Calculated properties

According to r²SCAN-D4//ωB97X-D3(BJ), I atom elimination from SiFClBrI upon gas-phase electron capture to leave the SiFClBr⁻ anion (remark: not checked against measurements) has a thermochemical threshold energy at 0 K of 0.37 eV. At the PBE0-D3(BJ)//ωB97X-D3(BJ) level, the gas-phase dissociative electron attachment e⁻ + Rh(MeCp)(C4H6) → Rh(MeCp)⁻ + 1,3-C4H6 (ligand: butadiene) (remark: not checked against measurements) shows a thermochemical threshold energy at 0 K of 2.73 eV.